ordered NaBr₀.₂Cl₀.₈ [I4/mmm]
functional: r²SCAN
magnetic moment per atom: 0.0 μ_B/atom

1.06 µm GaP region doped to a level of 3 × 10¹⁶ per cm³
functional: VASP (mBJ)
BV: 51.9 V
electron drift velocity under breakdown conditions: 0.636 10⁷ cm/s
field strength for a hole impact ionisation rate of 10⁴ per cm: 0.505 MV/cm

BaNiTeO₆ [P312], (0001)-oriented surface, treated as non-magnetic
functional: r2SCAN+rVV10
surface energy σ: 1.1 J/m^2

PdNb₂Se₆ [C2/m], neutral Se vacancy (V(Se)), Se-rich
functional: r2SCAN+rVV10
formation energy: 1.7 eV

Pt-decorated Σ7(213̄0) boundary of Ti
functional: our DFT code (PBE)
grain boundary energy: 0.377 J/m^2
grain-boundary segregation energy E_seg: -0.573 eV per solute
segregation energy of the least favorably bound solute: -0.573 eV
excess volume per GB area ΔV/A: 0.513 Å

Li₂PdCl₆ [P3̄1m]
functional: HSE06
calculated smallest direct band-gap energy Eg,dir: 2.91 eV

ordered Ga₀.₅Al₁.₅O₃ [R3]
functional: r2SCAN+rVV10
ρ_calc: 4.69 g/cm^3
formation energy ΔEcp relative to the most competing phases: 7 meV atom⁻¹
cohesion energy: 6.19 eV/atom

Tb₅Al₄C₆H₂ [R3̄m]
functional: r²SCAN
average volume per atom: 14 Å³ per atom

ordered BTe₀.₂₅Se₀.₇₅ [Pm]
functional: HSE06+D3
average volume per atom: 17 Å³ per atom

NiPtSn2 [P-3m1]
functional: r²SCAN
ρ_calc: 10.96 g/cm^3
formation energy ΔEcp relative to the most competing phases: -25 meV atom⁻¹

Ra₂DyNbO₆ [Fm3̄m]
functional: r²SCAN
ρ_calc: 8.56 g/cm^3
formation energy ΔEcp relative to the most competing phases: -76 meV atom⁻¹

magnesium-doped GaN with a dopant concentration of 10^16.5 cm⁻³, annealed at 800 °C after growth at 1000 °C, an anion share of 1 and a hydrogen partial pressure of 10^−1 bar
functional: our DFT code (r2SCAN)
remark: hydrogen from H2 or its compound with the anion, whichever gives it the lower chemical potential
Fermi level EF at T = 300 K: 0.230 eV

AgCu₂PS₄ [Pmn2₁]
functional: r²SCAN
magnetic moment per atom: 0.0 μ_B/atom

NiInAsO6 [P312]
functional: HSE06
calculated band gap: 3.0 eV

lutetium monosilicide [I4₁/amd]
functional: PBE
magnetic moment per atom: 0.0 μ_B/atom

Na₂ThP₂ [P3̄m1], (0001)-oriented surface
functional: r2SCAN+rVV10
ionisation energy: 2.6 eV